{"compound": "ZrNbN₂", "space_group": "P-6", "method": "DFT (PBEsol)", "V/N [A^3/atom]": 12}
{"compound": "Zn2BC2", "space_group": "I4/mmm", "method": "PET-OMat-S (machine-learned potential)", "lowest optical phonon frequency at Γ (imaginary shown as negative) [cm^-1]": 121.5}